First-principles data

[PBEsol] OH-terminated α-cristobalite SiO₂(101) with 4.9 single Si-OH groups per nm², band of the bend of OH bonded to Ga (2 modes per cell) at the reacting site before the step Ga-O-H* + HfCl4 → Ga-O-HfCl3* + HCl (earlier: GaMe3 binds at O-H and loses Me as CH4, then H2O replaces the grafted group's Me with OH, releasing CH4 (twice)), supercell cross-section 1.6 nm² (remark: not checked against measurements; another conformer than in r2SCAN+rVV10): integrated IR absorption intensity per cell, polarised along the surface normal = 4.3 km/mol